compound  space group  case  method  remark  result
a single Ru adatom on Co(0001) with Au in a quarter of its top layer  -  -  RPBE  the added element's arrangement is assumed  shortest distance to an Co atom at the most stable adsorption site 2.40 Å; Δz from the clean surface's topmost atom, at the most stable binding site 1.30 Å; Bader charge at the preferred adsorption site 0.01 e; absolute Hirshfeld spin moment of the adatom at its most stable site 2.06 μB
amorphous phase of InGaZnO4 (3 K/ps quench)  -  In atom (bonded to 6 O at 2.07 to 2.42 Å), defect-free, melt-quenched sample 4  LAK on r2SCAN geometries  such values missed their lab check, which had only other elements; a learned potential made the glass  C_Q (e²qQ/h) of ¹¹⁵In -251 MHz
gas-phase dissociation SnMeBr⁻ → SnBr + CH3⁻  -  -  ωB97M-V//ωB97X-D3(BJ)  not checked against measurements  ΔE_diss(0 K) 3.55 eV
HfZrO4  Pc, No. 7  vacant oxygen site (Va_O), polar orthorhombic phase, Hf and Zr in alternate (001) planes, charge -1, spin 1/2, on the O site with 2 Hf and 2 Zr at a mean 2.19 Å, about C1 symmetry, nucleus: Hf with 6 O at 2.05 to 2.21 Å, 3.26 Å from the atom with the most spin  HSE  -  Voronoi atomic spin population ρ 0.065 electrons; p contribution to the site's PAW-sphere spin magnetisation 0.001 electrons; d-projected spin magnetization within the atom's PAW sphere 0.041 electrons
CH3O* → HCHO* + H* on Ru(0001)  -  -  r2SCAN+rVV10//rev-vdW-DF2  not checked against measurements  energy of reaction with all species adsorbed separately -0.05 eV
an isolated pair of neutral Li and Sc atoms  -  lowest electronic state found, the interaction energy over the bare nuclei's repulsion  scalar-relativistic r2SCAN  not checked against measurements  screening function φ(0.07 Å) 0.626; screening function φ(0.1 Å) 0.531; screening function φ(0.125 Å) 0.469; screening function φ(0.15 Å) 0.419; screening function φ(0.2 Å) 0.341; screening function φ(0.25 Å) 0.278
HfO2 in the polar orthorhombic Pca2_1 structure doped with Si at 6.25% of cation sites and containing uncompensated O vacancies at 1.56% of O sites  -  σ = 0, Hf30Si2O63 SQS (one configuration), homogeneous P reversal through P4_2/nmc  GGA-PBEsol  not checked against measurements; the tetragonal structure is distorted  polarization reversal barrier 55.0 meV per formula unit; reaction energy of polarization switching, E_final − E_initial, without dopant rearrangement 26.9 meV per formula unit; half the switched polarization along c 45.8 μC/cm²
low quartz (SiO2)  -  magnesium–carbon defect pair (Mg_Si–C_O), charge -1, spin 1/2, about C1 symmetry, nucleus: O with 1 C at 1.40 Å and 1 Si at 1.60 Å, 1.4 Å from the atom with the most spin  r2SCAN on HSE06 geometries  in a test radical the isotropic part was over 25% off the all-electron value  a_iso(¹⁷O) -25.8 MHz; anisotropic ¹⁷O hyperfine coupling constant b (A∥ = a + 2b) -16.4 MHz
aqueous cleavage of the As-O bond of As(OH)2-OAs(OH)2 (a cluster model of the native oxide of a III-V compound of As) by HF2⁻  -  3 additional explicit water molecules, 1 M etchant, direct pathway without adduct formation  PBE0-D3(BJ)/SMD//B3LYP-D4  this method missed its lab check  Gibbs energy change ΔG for forming the prereaction complex from the separated reactants at 25 °C 1.4 kJ/mol; G(TS) − G(separated reactants) at 25 °C for forming As-F, breaking As-O and transferring H 59.4 kJ/mol; G_rel of the product complex (25 °C, reference: infinitely separated reactants) 6.6 kJ/mol
single Li atom on freestanding GaSe monolayer with one Se vacancy in the top Se layer  -  adatom site after deposition from below  r2SCAN+rVV10  this method missed its lab check  height relative to the layer mid-plane (negative below) -3.75 Å
amorphous In-Ga-O with In:Ga = 3:1  -  O atom (bonded to 2 In and 1 Ga; 2.80 Å from the defect) at interstitial H (charge -1; as H on metal; nearest metals In at 1.8 Å, In at 2.0 Å, Ga at 2.8 Å, In at 3.0 Å and Ga at 3.7 Å)  r²SCAN  not checked against measurements; a learned potential made the glass; usually not the lowest form at this charge; without the cell's charged background, about 0.2 eV higher per unit of positive charge; with the core hole its sign may differ  initial-state O 1s core-level shift (CLS) from the mean O binding energy in the defect-free film -0.67 eV; change in the atom's initial-state O 1s binding energy on introducing the defect -0.26 eV
amorphous oxide with a metal composition of In:Ga:Zn = 4:2:3  -  In atom (bonded to 4 O; to 5 O without the defect; 3.93 Å from the defect) at interstitial H (charge -1; as H on metal; nearest metals Zn at 1.7 Å, In at 2.0 Å, Zn at 2.4 Å, Ga at 3.2 Å and In at 3.2 Å)  LAK on r2SCAN geometries  such values missed their lab check, which had only other elements; a learned potential made the glass; usually not the lowest form at this charge  C_Q (e²qQ/h) of ¹¹⁵In 205 MHz
amorphous In-Ga-O with In:Ga = 2:1  -  O atom (bonded to 4 In; 3.31 Å from the defect) at an O vacancy (charge +2; the missing O was bonded to 2 In and 1 Ga; nearest metals Ga at 1.8 Å, In at 2.5 Å, In at 2.6 Å, In at 2.9 Å and In at 3.4 Å)  HSE06 on r2SCAN geometries  such values missed their lab check; a learned potential made the glass; includes a lasting rearrangement of the glass  electric quadrupole coupling constant C_Q of the O-17 nucleus 2.01 MHz
2H-MoS2  P63/mmc  interstitial Ta, with the pure elements as reservoirs  HSE  a lower state may be missing; a hybrid suits this metal reservoir poorly; not checked against measurements  formation energy (EF = Eg/2) 3.58 eV; defect charge state q (EF at midgap) 2 e; defect formation energy at the valence band maximum (q = +3) 1.98 eV; defect formation energy at the valence band maximum (q = +2) 2.13 eV; defect formation energy at the valence band maximum (q = +1) 3.18 eV; defect formation energy at the valence band maximum (q = -1) 5.51 eV
gaseous Ti(CF3)Cl3  -  -  PBE0-D3(BJ)  -  Ti-C bond length (central atom to ligand) 2.132 Å; Ti-Cl bond length (central atom to ligand) 2.158 Å; IAO partial charge of the central Ti atom 1.19 e; Bader partial charge on the Ti centre 2.02 e
gas-phase reaction TiF4(OMe2) → TiF4 + Me2O  -  -  a collision-limit estimate on CCSD(T)//PBE0-D3(BJ)  not checked against measurements  log10 of the upper limit to the high-pressure-limit rate constant (s⁻¹) at 200 °C 9.6; log10 of the upper limit to the high-pressure-limit rate constant (s⁻¹) at 300 °C 11.0; log10 of the upper limit to the high-pressure-limit rate constant (s⁻¹) at 400 °C 11.9
LuRe2  P6_3/mmc, No. 194  r2SCAN-relaxed structure  GGA-PBEsol  -  areal ballistic conductance for transport normal to the (0001) plane 0.645 ×10¹⁵ S/m²; areal ballistic conductance for transport normal to the (10-10) plane 0.531 ×10¹⁵ S/m²; areal ballistic conductance for transport normal to the (11-20) plane 0.548 ×10¹⁵ S/m²; areal ballistic conductance for transport normal to the (10-11) plane 0.600 ×10¹⁵ S/m²
Si  -  hydrogen–tin defect pair (H_i–Sn_Si), charge -1, C3v symmetry, local vibrational mode: the 2nd highest of 2, a bend or wag of H across its bond to Si, 2-fold degenerate  HSE06 at r2SCAN's lattice  -  harmonic wavenumber for a supercell of 64 lattice sites with single-k-point sampling 829 cm^-1
h-boron nitride  No. 194  boron-site zinc  DD-RSH-CAM  this charge state isn't settled  r_min(Zn–N), charge state q = +1 1.94 Å; displacement of Zn from the lattice site in charge state +1 1.24 Å; r_min(Zn–N), charge state q = 0 1.86 Å; displacement of Zn from the lattice site in charge state 0 1.13 Å; r_min(Zn–N), charge state q = -1 1.84 Å; displacement of Zn from the lattice site in charge state -1 1.03 Å
gas-phase dissociative electron attachment e⁻ + Rh(Me-amd)(C2H4) → Rh(C2H4)⁻ + Me-amd  -  Me-amd: N,N'-dimethylacetamidinato  B2GP-PLYP-D3(BJ)//ωB97X-D3(BJ)  not checked against measurements  thermochemical onset at 0 K 3.07 eV
a regular O atom near the interface of amorphous HfO2 on amorphous In3GaZn2O8  -  3.9 Å into the amorphous In3GaZn2O8 from interface 2, total charge +1, reaction: O-H → H on another O, sought towards the channel's middle  r²SCAN  one path at one site in one model; the products have a lower arrangement; only H's modes are counted; not checked against measurements  zero-point vibrational energy (ZPVE) correction to the forward barrier height, with H -0.141 eV; zero-point energy of the transition state minus that of the reactant state, with deuterium -0.099 eV; zero-point energy correction to the reverse barrier for hydrogen -0.150 eV; ZPVE correction to the reverse reaction barrier with D -0.106 eV; zero-point energy of the products minus that of the reactants, with hydrogen 0.009 eV; reaction ZPE change, products minus reactants, with D 0.007 eV
reaction Ir(acac)(CO)* → Ir(CO)* + acac* on Si-terminated IrSi(011) (axes b < a < c)  -  acac: acetylacetonate  harmonic transition-state theory on optB88-vdW//rev-vdW-DF2  the same calculation in rev-vdW-DF2 missed its lab check on barriers; the barrier may be far too high, as the path may not begin at the reactant's lowest pose  log10(kf/s⁻¹) at 200 °C -0.2; log10(kf/s⁻¹) at 300 °C 2.4; log10(kf/s⁻¹) at 400 °C 4.2; log10 of the site-normalized backward rate constant in s⁻¹ at unit coverages, 300 °C 4.0
(111)Si/SiO2 structure  -  Si atom (bonded to 1 H at 1.50 Å and 4 O at 1.65 to 1.78 Å; bonded to the added H; 5.1 Å into the amorphous SiO2 from the interface) at interstitial H (charge -1; 6.0 Å into the amorphous SiO2 from the interface) in a stack  PBEsol ΔSCF on HSE06 geometries  atoms' shifts narrowly missed their lab check; one small model of the interface; the frozen core made Si's shifts 12% too large in test molecules; includes this model's interface dipole  Si 2p BE shift (zero at the mean line inside defect-free Si) 1.63 eV; initial-state part of ΔEB(Si 2p) w.r.t. the mean EB of interior sites in the Si with the defect absent -0.39 eV; Si 2p XPS shift, screening part (ref. average peak position inside defect-free silicon) 2.02 eV
clean NiAl(110) slab  -  surface Al atom (bonded to 6 Ni and 2 Al, and to N of the adsorbate; 0.4 Å above the adsorbate-free surface's top heavy atom; one of 2 alike) beside intact adsorbed Zr(NMe2)4, at a coverage of 1.08/nm²  r2SCAN ΔSCF on r2SCAN+rVV10 geometries  its lab check passed, but had no case like this; its calibration, in a metal, may not carry over  Al 2p3/2 core-level binding energy relative to EF (calibrated against one experimental peak) 72.61 eV